compound; symmetry; functional; result
Cl₄CoCs; #15; r²SCAN+rVV10; "theoretical density 3.57 g/cm3; E_hull (compound itself excluded from the hull) 103 meV/atom; cohesive energy per atom 3.20 eV atom⁻¹"
Y3Pt5Al6; Immm; a learned potential, quasi-harmonic to first order, on a structure that the potential relaxed and DFT didn't; coefficient of linear thermal expansion parallel to c at room temperature (machine learning force field) 12.7 ppm/°C
Ag₂ClCs₂Te₂; #139; r2SCAN; heat of formation -1.00 eV atom⁻¹
As₃In₄Sb; #215; r²SCAN+rVV10; "theoretical density 5.63 g/cm3; E_hull (compound itself excluded from the hull) 18 meV/atom; cohesive energy per atom 3.12 eV atom⁻¹"
AlLiSe₄Zn₂; #121; r²SCAN+rVV10; net magnetization 0.00 Bohr magnetons per atom
RbVO2; I-42d; r2SCAN; "theoretical density 4.15 g/cm3; E_hull (compound itself excluded from the hull) 109 meV/atom; cohesive energy per atom 4.99 eV atom⁻¹"
Be₅F₆O₇P₂; #5; PBE; "theoretical density 0.98 g/cm3; E_hull (compound itself excluded from the hull) 101 meV/atom; cohesive energy per atom 5.41 eV atom⁻¹"
C₃CsN₃Ni; #5; r2SCAN; net magnetization 0.00 Bohr magnetons per atom
Mg₃MnO₄; #31; r²SCAN+rVV10; B0 127 GPa
AlCrVO7; P1; r²SCAN+U; calculated band gap Eg 2.16 eV
Cl₂Fe₂O₅Sr₃; #139; r²SCAN+rVV10; heat of formation -2.61 eV atom⁻¹
Fe₇N₂Ni; #99; r2SCAN; heat of formation -0.06 eV atom⁻¹